Calculated properties

| formula | symmetry | system | functional | remark | result |
|---|---|---|---|---|---|
| GaAlBAs2P | P1, No. 1 | - | TM | - | calculated band gap 0.6 eV |
| CuAl8 | I4/mmm | - | EAM (force field) | - | shear modulus (Hill average) 33.55 GPa; Young's modulus (Hill average) 89.41 GPa; elastic constant C11 136.1 GPa; elastic constant C12 58.56 GPa; elastic constant C13 71.55 GPa; elastic constant C33 125.6 GPa |
| Sc3Co4Zn | R-3m | - | PET-OMat-S (machine-learned potential) | without LO-TO splitting | highest zone-center phonon 269 cm-1 |
| Pd3In2Sn3 | R-3m, No. 166 | pressurized to 20 GPa | DFT-HSE06 | - | volume 17 Å³/atom |